Q: What does LAK on r2SCAN geometries give for an In atom (neighbours O at 2.05, 2.07, 2.10, 2.13 and 2.32 Å; nearest metal In at 3.20 Å; 4.96 Å from the defect) at an O vacancy holding one H (charge 0; as H on metal; the missing O was bonded to 2 Ga and 1 Zn; nearest metals Ga at 1.7 Å, Ga at 1.8 Å, Zn at 2.0 Å, Ga at 3.5 Å and Zn at 3.6 Å) in amorphous indium gallium zinc oxide with an atomic ratio of In:Ga:Zn = 1:3:2 (remark: not checked against measurements; a learned potential made the glass; the isotropic part lacks core polarization; this form is never the stable one in HSE06)?
A: The a$_{iso}$(¹¹⁵In) is 68.3 MHz, the principal value of A(¹¹⁵In) with the smallest magnitude is 64.3 MHz, the intermediate-magnitude principal value of the ¹¹⁵In hyperfine tensor is 64.4 MHz and the A$_{max}$(¹¹⁵In) (hyperfine principal value of largest magnitude) is 76.1 MHz.

Q: What does HSE give for Ge on Si's site next to interstitial C in diamond cubic Si (Fd-3m) (charge +1, spin 1/2, about Cs symmetry, nucleus: C with 3 Si at 1.77 to 1.85 Å, part of the defect and with the most spin) (remark: sensitive to the k-mesh)?
A: The N↑ − N↓ in the atom's Voronoi cell is 0.566 electrons, the l = 0 projected spin population in the atom's PAW sphere is 0.018 electrons and the spin-up minus spin-down p occupation in the atom's PAW sphere is 0.286 electrons.

Q: What does transition-state theory on r2SCAN+rVV10 give for the reaction O-H* + MoOF4 → O-MoOF3* + HF on amorphous MoO$_3$ slab with a surface OH density of 4.1 per nm², modeling the native oxide on molybdenum (1.46 nm² surface unit cell, gas-phase pressure of 10 Pa) (remark: this method missed its lab check on sticking probabilities; a lower path may exist; from a constrained structure, not a true saddle; one patch of a glass that a learned potential made; with estimated vibrations)?
A: The Arrhenius E$_a$ of the reaction from the adsorbed state at 250 °C is 0.65 eV, the log₁₀ of the Arrhenius prefactor for the surface reaction starting from the adsorbed state, in s⁻¹, at 250 °C is 13.0, the log10(k/s⁻¹) from the adsorbed state at 250 °C is 6.7 and the log10 of the reactive sticking coefficient at 250 °C is -2.7.

Task: estimate the B3LYP-D4/C-PCM result for the second transition state in the aqueous cleavage of the Si-N bond of Si(NH2)2F-NHSiH3 (a cluster model of silicon nitride) by HF with acetic acid (3 further explicit waters, etchant at 1 mol/L, its parts already together, associative path; at this point: H transfer).
Answer: r(Si–N_leaving) 1.718 angstrom and absolute value of the imaginary frequency 780 cm-1

Task: estimate the transition-state theory on rev-vdW-DF2//r2SCAN+rVV10 (no better than guessing on published processes) result for the initial uptake of MoO2Cl2 after the inhibitor bis(dimethylamino)dimethylsilane (100 Pa; a layer with a one-molecule gap in each cell wherever it stays) on pristine Mo(110) against a β-Si$_3$N$_4$(0001) surface carrying 6.0 OH and 6.0 NH groups per nm² (partial pressure of the precursor: 10 Pa) (remark: this method missed its lab check on sticking probabilities; first steps on ideal surfaces, not a film's selectivity; the slab has a lower form; this approach missed its lab check on selectivity; uptake on Mo(110) is rough).
Answer: log10 of the uptake rate on Mo(110) over that on hydroxylated Si$_3$N$_4$ at 550 °C 5.5

Q: What does r2SCAN+rVV10 give for pseudomorphic Ir/Au(100) (1 ML)?
A: The surface work function is 5.85 eV, the shortest adlayer–Au(substrate) interatomic distance, first adlayer is 2.78 angstrom, the first-layer Bader charge per atom is 0.01 e, the magnitude of the Hirshfeld spin moment per top-layer atom is 1.27 μ_B and the top-layer d-band center, ε$_d$ − E$_F$ is -1.55 eV.

Q: What does ωB97M-V//ωB97X-D3(BJ) give for the breakup of the free negative ion GeI$_4$⁻ into GeI$_3$⁻ and I fragments (remark: not checked against measurements)?
A: The dissociation energy D_0 is 1.05 eV.

Task: estimate the r2SCAN+rVV10//rev-vdW-DF2 result for solid Zn(C8H14NO)2 (C8H14NO has SMILES CCCN=C(C)C=C(C)[O-]) (crystal type: molecular, space group: C2, formula units per primitive cell: 2) (remark: the same calculation in rev-vdW-DF2 missed its lab check on differences between like compounds).
Answer: electronic sublimation energy (no vibrational corrections) 150.8 kJ/mol and latent heat of sublimation at 298 K, estimated by subtracting 2RT from the static energy 145.8 kJ/mol